- alpha-LiGaO<sub>2</sub>: r²SCAN harmonic heat capacity per volume at 298 K by r2SCAN 3.56 MJ/(m³·K)
- gillardite (Cu<sub>3</sub>Ni(OH)<sub>6</sub>Cl<sub>2</sub>): r²SCAN harmonic heat capacity per volume at 298 K by r2SCAN 2.48 MJ/(m³·K)
- CuNbO<sub>3</sub>F [P-1]: derived from harmonic phonons (r²SCAN, with PBEsol's Born charges) harmonic heat capacity per volume at 298 K by r2SCAN 2.56 MJ/(m³·K)
- Na2Zn(OH)4 [P21/c]: r²SCAN harmonic heat capacity per volume at 298 K by r2SCAN 2.80 MJ/(m³·K)
- d-type KCuF<sub>3</sub>: r²SCAN harmonic heat capacity per volume at 298 K by r2SCAN 2.79 MJ/(m³·K)
- MgNpO<sub>4</sub> [Cmmm]: derived from harmonic phonons (r²SCAN, with PBE+U's Born charges) harmonic heat capacity per volume at 298 K by r2SCAN 2.63 MJ/(m³·K)
- Li<sub>3</sub>Cu<sub>2</sub>SbO<sub>6</sub> [C2/c]: r²SCAN harmonic heat capacity per volume at 298 K by r2SCAN 3.35 MJ/(m³·K)
- EuBN [Cmcm]: r²SCAN harmonic heat capacity per volume at 298 K by r2SCAN 2.35 MJ/(m³·K)